Compound; System; Method; Remark; Result
amorphous HfO2 with 6.7 OH per nm²; "surface Hf atom (bonded to 5 O, and to F of the adsorbate; 1.3 Å below the adsorbate-free surface's top heavy atom) beside reacted F2 (split into 2 × F (on Hf)), coverage 0.84 per nm²"; HSE06 ΔSCF on r2SCAN+rVV10 geometries; "its lab check passed, but had no case like this; one small patch, and a learned potential made the glass; other products may be lower; less sure for a transition metal in a compound"; Hf 4f7/2 chemical shift referenced to the substrate's own Hf 4f7/2 line 0.92 eV
α-cristobalite SiO2(101) with 4.9 single silanols per nm²; "Hf atom (in a molecule with no bond to the surface; bonded to 3 N and 5 C) of intact adsorbed HfCp(NMe2)3, coverage 0.61 per nm²"; r2SCAN ΔSCF on r2SCAN+rVV10 geometries; "not checked against measurements; less sure for a transition metal in a compound"; "Hf 4f7/2 core-level shift relative to Hf bonded to 3 N and 5 C in gas-phase HfCp(NMe2)3 0.77 eV; initial-state part of the Hf 4f7/2 shift (relative to Hf bonded to 3 N and 5 C in gaseous HfCp(NMe2)3) 1.30 eV; final-state (screening) part of the Hf 4f7/2 shift (relative to Hf bonded to 3 N and 5 C in gaseous HfCp(NMe2)3) -0.53 eV"